marrite (AgAsPbS3), substitutional iodine on the sulfur site (I_S) (3-fold site), 1-in-12 replacement; PBEsol; substitutional energy: 0.36 eV
orthorhombic B4Fe7Ni in Amm2, No. 38, neutral boron vacancy (V_B), 36 atoms per supercell; r2SCAN; DOS near E_F (about ±0.4 eV): 0.494 states/eV per atom; spin polarisation near the Fermi level: -41.99 %; net magnetic moment of the simulation cell (spin only): 51.26 Bohr magnetons; max. atomic spin moment m_s: 2.831 Bohr magnetons